At the r2SCAN meta-GGA level, Au [Fm-3m] shows a resistivity ρ at 300 K of 2.9 uOhm cm. In experiments on it, the resistivity is 2.22 μΩ cm (fcc, 298 K).
At the DFT (PBEsol) level, LaMg₂ [Fd3̄m] shows a resistivity ρ at 300 K of 63.7 uOhm cm.
According to DFT (PBEsol), φ-AgIn2 [I4/mcm] (+0.5% biaxial strain in the (001) plane) has a resistivity ρ at 300 K of 10.3 uOhm cm.
At the r2SCAN meta-GGA level, Nb₂Ta [Fd3̄m] (same cell size and shape as TaV₂) shows a resistivity ρ at 300 K of 13.3 uOhm cm.
According to r2SCAN meta-GGA, Ag [Fm-3m] has a resistivity ρ at 300 K of 1.8 uOhm cm. As measured, it has a resistivity of 1.6 μΩ cm (300 K).
At the DFT (PBEsol) level, copper (under 16 GPa) shows a resistivity ρ at 300 K of 1.4 uOhm cm. Experiment gives Cu (fcc, Fm-3m) at ambient pressure a resistivity of 1.7 μΩ cm (293 K).
At the DFT (PBEsol) level, B2 LaMg (-2% [001] uniaxial strain) shows a resistivity ρ at 300 K of 40.7 uOhm cm.
At the DFT (PBEsol) level, C15 Mo₂Zr [Fd3̄m] (under biaxial strain of +2.4% in the (001) plane, other dimensions fixed) shows a resistivity ρ at 300 K of 14.8 uOhm cm.
According to DFT (PBEsol), MgCu2-type Al₂Sc has a resistivity ρ at 300 K of 19.4 uOhm cm.
At the r2SCAN meta-GGA level, D022 niobium trialuminide [I4/mmm] (remark: doubtful) shows a resistivity ρ at 300 K of 21.8 uOhm cm.
At the DFT (PBEsol) level, TaVWC2 [R3m] shows a resistivity ρ at 300 K of 33.4 uOhm cm.
At the DFT (PBEsol) level, platinum (-0.8% [110] uniaxial strain) shows a resistivity ρ at 300 K of 8.1 uOhm cm. In experiments on unstrained Pt (Fm-3m), the resistivity is 9.83 μΩ cm (annealed).
According to DFT (PBEsol), hexagonal close-packed zinc (under biaxial strain of +2.4% in the (0001) plane, other dimensions fixed) has a resistivity ρ at 300 K of 7.7 uOhm cm. In the lab, unstrained Zn (P63/mmc) shows a resistivity of 5.916 μΩ cm (298 K, near room temperature).
At the DFT (PBEsol) level, AgAu₅ [R32] shows a resistivity ρ at 300 K of 3.5 uOhm cm.
At the DFT (PBEsol) level, beta-MgPd3 [Pm-3m] (on the lattice of TiPd3) shows a resistivity ρ at 300 K of 8.4 uOhm cm.
At the DFT (PBEsol) level, C15 LaRh₂ shows a resistivity ρ at 300 K of 28.3 uOhm cm.